First-principles data

## F<sub>6</sub>SrZn<sub>2</sub> (#162), (10-10) surface, terminated by 2 F, with Zn beneath
r2SCAN results
tensile surface stress averaged over directions: 0.5 N/m

## Au<sub>2</sub>LaSi<sub>2</sub> (#139), (001) surface, terminated by half a plane of Au, with Si beneath
r2SCAN results
tensile surface stress averaged over directions: -0.1 N/m

## C15b CaMgNi<sub>4</sub>, (110) surface, terminated by half a plane of Ni, with CaMgNi<sub>2</sub> beneath
r2SCAN results
tensile surface stress averaged over directions: 1.2 N/m

## rhodium monotelluride (RhTe) (#194), (10-11) surface, terminated by half a plane of Rh, with Te beneath
r2SCAN results
tensile surface stress averaged over directions: 1.1 N/m

## Ag<sub>2</sub>Sr<sub>3</sub> (#148), (01-12) surface, terminated by half a plane of Sr, with Sr and Ag beneath
r2SCAN results
tensile surface stress averaged over directions: 0.4 N/m

## orthorhombic ruthenium diboride, (110) surface, B-terminated, with Ru beneath
r2SCAN results
tensile surface stress averaged over directions: 1.7 N/m

## YPdPt2 (P4/mmm), (111) surface, ending in YPdPt2 over YPdPt2
r2SCAN results
tensile surface stress averaged over directions: 2.1 N/m

## MgSe<sub>4</sub>Zn<sub>3</sub> (#121), (001) surface, terminated by half a plane of Zn, with 2 Se beneath
r2SCAN results
tensile surface stress averaged over directions: -0.3 N/m

## Ba<sub>4</sub>CoNbO<sub>8</sub> (#65), (110) surface, terminated by half a plane of Co, with BaO beneath
r2SCAN+U results
tensile surface stress averaged over directions: -0.2 N/m

## Ga<sub>10</sub>La<sub>2</sub>Zn (#139), (101) surface, Ga-terminated, with Ga, Ga, Ga and La beneath
r2SCAN results
tensile surface stress averaged over directions: 1.5 N/m

## IrO<sub>4</sub>Sr (#15), (010) surface, SrO<sub>2</sub>-terminated, with Ir beneath
r2SCAN results
tensile surface stress averaged over directions: 0.2 N/m

## La<sub>3</sub>Pd<sub>5</sub>Si (#74), (101) surface, terminated by half a plane of Pd, with La beneath
r2SCAN results
tensile surface stress averaged over directions: 0.9 N/m

## Ni<sub>5</sub>O<sub>6</sub> (#12), (131) surface, O-terminated, with Ni<sub>5</sub>O<sub>4</sub> beneath
r2SCAN results
tensile surface stress averaged over directions: 3.1 N/m

## Fe<sub>2</sub>Si<sub>2</sub>Tm (#139), (101) surface, terminated by half a plane of Tm, with Fe beneath
r2SCAN results
tensile surface stress averaged over directions: -0.1 N/m

## Au<sub>5</sub>Ca (#216), (110) surface, terminated by half a plane of Au, with CaAu<sub>3</sub> beneath
r2SCAN results
tensile surface stress averaged over directions: 1.7 N/m

## SrZn<sub>2</sub> (#74), (110) surface, terminated by half a plane of Sr, with Zn beneath
r2SCAN results
tensile surface stress averaged over directions: 0.2 N/m

## ZrSnBi (P4/nmm), (100) surface, ending in ZrSnBi over ZrSnBi
r2SCAN+rVV10 results
tensile surface stress averaged over directions: 1.1 N/m

## DyCr2Si2 (I4/mmm), (001) surface, ending in half a plane of Dy over Si
r2SCAN results
tensile surface stress averaged over directions: 0.8 N/m

## SrPtAuSn2 (P4/nmm), (001) surface, ending in half a plane of Au over Sn
r2SCAN results
tensile surface stress averaged over directions: 0.1 N/m

## BaFe<sub>2</sub>GdO<sub>5</sub> (#51), (001) surface, terminated by half a plane of Ba<sub>2</sub>O<sub>2</sub>, with Fe beneath
r2SCAN+U results
tensile surface stress averaged over directions: 1.8 N/m

## AlB2-type titanium diboride (#191), (10-10) surface, terminated by half a plane of Ti, with B beneath
r2SCAN results
tensile surface stress averaged over directions: 1.4 N/m

## Ge<sub>2</sub>Ni<sub>2</sub>U (#139), (001) surface, terminated by half a plane of U, with Ge beneath
r2SCAN results
tensile surface stress averaged over directions: 1.9 N/m

## CdK<sub>2</sub>Pb (#63), (110) surface, K-terminated, with Pb beneath
r2SCAN results
tensile surface stress averaged over directions: 0.1 N/m

## barium vanadium sulfide (BaVS<sub>3</sub>) (#9), (010) surface, S-terminated, with Ba beneath
r2SCAN results
tensile surface stress averaged over directions: 0.3 N/m